At the r2SCAN-D4//ωB97X-D3(BJ) level, the reactant complex of the gas-phase abstraction Mo((CH3)3CN)2Cl2 + SiCl3 → Mo((CH3)3CN)2Cl + SiCl4 (2S+1 = 2) (remark: not checked against measurements) shows an enthalpy change from the free reactants at 298 K of -32.1 kJ mol⁻¹.